DFT results

compound & system & functional & remark & stable charge with the Fermi level at the VBM of GaN [e] & stable charge with the Fermi level at the CBM of GaN [e] \\
\hline
an N vacancy near the interface of SiO2 on GaN(1-100) & 6.2 Å into the GaN from interface 2, at a site bonded to 4 Ga & r2SCAN & one site in one model; shallow levels aren't counted & 1 & 0.00 \\
oxygen vacancy near the Al$_{2}$O$_{3}$/GaN(0001) interface & Ga-face (0001) GaN/a-Al$_{2}$O$_{3}$ interface 1, site 3.1 Å into the Al$_{2}$O$_{3}$, bonded to 3 Al & HISS & one site in one model; shallow levels aren't counted; a lower structure may be missing & 2 & 0.00 \\